Calculations on C$_{14}$H$_{12}$N$_2$S$_4$ (space group P$\bar{1}$, no. 2) with r2SCAN+D4 yield a formation energy of -0.01 eV/atom.

Calculations on Ta$_3$Pt$_4$Cu (space group Pmmm, no. 47) with PBEsol yield a formation energy of -0.51 eV/atom.

Calculations on GeSi$_5$C$_5$Sn (space group Pmm2, no. 25) with optB88-vdW (remark: doubtful: it includes the strain energy of another functional's geometry) yield a formation energy of 0.19 eV/atom.

With PET-OMat-S (machine-learned potential), we obtain for YTi$_4$Mn$_5$ (space group P4/mmm, no. 123) a formation energy of -0.12 eV/atom.

With SevenNet-0 (machine-learned potential), we obtain for PbSiOSe$_2$ (space group P2$_1$2$_1$2$_1$, no. 19) a formation energy of -1.15 eV/atom.

With HSE06, we obtain for BaCa$_2$Ag$_3$O$_6$ (space group C2/m, no. 12) (remark: doubtful: it includes the strain energy of another functional's geometry) a formation energy of -1.34 eV/atom.

With SevenNet-l3i5 (machine-learned potential), we obtain for HfSSe (space group P63mc) (remark: doubtful: it includes the strain energy of another functional's geometry) a formation energy of -1.31 eV/atom.

With r2SCAN+rVV10, we obtain for SnZn$_2$SeS$_2$ (space group C2/m, no. 12) a formation energy of -0.50 eV/atom.

With HSE06, we obtain for RbBiS$_2$ (space group R$\bar{3}$m, no. 166) (remark: doubtful: it includes the strain energy of another functional's geometry) a formation energy of -0.79 eV/atom.

Calculations on LaIrGaSi (space group Cmcm, no. 63) with MACE-MPA-0 (machine-learned potential) yield a formation energy of -0.87 eV/atom.

Calculations on Ru2O2I3Br (space group C2) with r2SCAN+rVV10 yield a formation energy of -0.73 eV/atom.

Calculations on PdAgSn (space group P4/nmm, no. 129) with HSE06 (remark: doubtful: it includes the strain energy of another functional's geometry) yield a formation energy of -0.30 eV/atom.

Calculations on ordered AlTe$_{0.5}$Se$_{0.5}$ (space group P$\bar{3}$m1, no. 164) with PET-OMAD-S+D3(BJ) (machine-learned potential) yield a formation energy of -0.38 eV/atom.

With revTPSS, we obtain for SnNbSe$_4$ (space group C2/m, no. 12) (remark: doubtful: it includes the strain energy of another functional's geometry) a formation energy of -0.57 eV/atom.

Calculations on TlBiCl6 (space group R-3m) with PET-OMat-S (machine-learned potential) yield a formation energy of -0.83 eV/atom.

With MACE-MPA-0 (machine-learned potential), we obtain for AuS (space group P63/mmc) (remark: doubtful: it includes the strain energy of another functional's geometry) a formation energy of 0.33 eV/atom.

Calculations on Mn$_3$Co$_4$Ga (space group I4$_1$/amd, no. 141) with PBEsol yield a formation energy of -0.12 eV/atom.

With SevenNet-0+D3(BJ) (machine-learned potential), we obtain for Cd$_2$InSbO$_6$ (space group R3, no. 146) a formation energy of -1.46 eV/atom.

Calculations on Ga$_2$AlN$_3$ (space group Cm, no. 8) (Cm order with 50% unlike pairs) with LDA yield a formation energy of -1.13 eV/atom.

With optPBE-vdW, we obtain for Ge$_3$SbO$_4$F$_3$ (space group R3, no. 146) a formation energy of -1.66 eV/atom.

Calculations on Mg$_4$CdHgBe$_2$Se$_8$ (space group Pm, no. 6) with PET-MAD-S 1.6 (machine-learned potential) yield a formation energy of -1.02 eV/atom.

Calculations on Pd$_3$Al (space group Cmmm, no. 65) with r2SCAN yield a formation energy of -0.57 eV/atom.

With r2SCAN+D3(BJ), we obtain for Hf$_4$O$_4$TeS$_3$ (space group Amm2, no. 38) a formation energy of -2.73 eV/atom.

Calculations on Pb$_4$Sn$_3$Te$_7$ (space group R3m, no. 160) with MS0 (remark: doubtful: it includes the strain energy of another functional's geometry) yield a formation energy of -0.31 eV/atom.

Calculations on La$_3$CuPbSe$_7$ (space group P6$_3$, no. 173) with r2SCAN yield a formation energy of -1.58 eV/atom.

Calculations on TaCr4Al3 (space group P4/mmm) with rSCAN (remark: doubtful: it includes the strain energy of another functional's geometry) yield a formation energy of -0.10 eV/atom.

Calculations on SnW$_2$S$_8$ (space group P$\bar{3}$m1, no. 164) with r2SCAN+D3(BJ) yield a formation energy of -0.27 eV/atom.

With RPA@r2SCAN, we obtain for SrNiGe$_2$ (space group Cmcm, no. 63) a formation energy of -0.51 eV/atom.

With PBEsol, we obtain for LaZrO$_2$ (space group R$\bar{3}$m, no. 166) a formation energy of -2.77 eV/atom.

With MACE-MPA-0 (machine-learned potential), we obtain for Ti$_2$Co$_4$ZnAl (space group P4/mmm, no. 123) a formation energy of -0.42 eV/atom.

With HSE06, we obtain for CsKNa2Mg4As4 (space group I4mm) a formation energy of -0.73 eV/atom.

With PBEsol, we obtain for GeSn$_3$TeSe$_3$ (space group Imma, no. 74) (Imma order with 50% unlike pairs) a formation energy of -0.32 eV/atom.